First-principles data

Crystal & Symmetry & System & Functional & Result \\
\hline
CoNi₃Al₄ & Im3̄m & - & r2SCAN & D(E) averaged from about 0.4 eV below to about 0.4 eV above E_F 0.359 states/eV per atom; spin polarization near the Fermi level -8.91 %; maximum atom-resolved spin moment 1.212 μ_B \\
palladium ditelluride & - & (101̄0) thin film, around 11 angstroms thick, outermost tellurium swapped out for iodine & r2SCAN & work function Φ 5.32 eV \\
magnesium plumbide (101̄0) surface & P3̄m1 & 5.9 Å thin film & PBEsol & surface formation energy 0.58 J/m^2 \\
Si₃CGe₂ & P3m1 & ε_biaxial = +2.25%, strain plane (0001) in the ordered-cell basis & GFN1-xTB (tight binding) & D(E) averaged from about 0.4 eV below to about 0.4 eV above E_F 0.121 states/eV per atom \\
molybdenum disulfide & - & neutral sulfur vacancy in a sheet, supercell of 36 atoms at an in-plane biaxial strain of +1.2% & PBEsol & computed largest gap near E_F 1.032 eV; computed electronic gap between occupied and empty levels 1.032 eV \\
GeSiO₄ & C222₁ & phosphorus-for-oxygen substitution (site 1 of 2), site fraction 1/16 & WC & total magnetization of the cell 1 μ_B; maximum atom-resolved spin moment 0.775 μ_B \\
SnSiGe₄C₆ & Cm & - & r2SCAN & formation energy 0.33 eV atom⁻¹ \\
Ga₂AlN₃ & P3m1 & oxygen-for-nitrogen substitution (next to 4 Ga), x_O = 8.33% & PBEsol & cell length a 3.167 Å; c 7.760 Å; average distance from the impurity site to the 4 nearest atoms 2.003 Å; change in average atomic volume 1.241 % \\